{"formula": "Rb2NaNbO4", "sg": "I-42m, #121", "xc": "r2SCAN meta-GGA", "C11 [GPa]": 35.98, "C12 [GPa]": 27.89, "C13 [GPa]": 30.01, "C33 [GPa]": 86.86, "C44 [GPa]": -4.12}
{"formula": "Y2Pt6B", "sg": "Fm-3m, #225", "xc": "vdW-DF", "electronic density of states near the Fermi level (within about 0.2 eV) [states/eV per atom]": 0.634}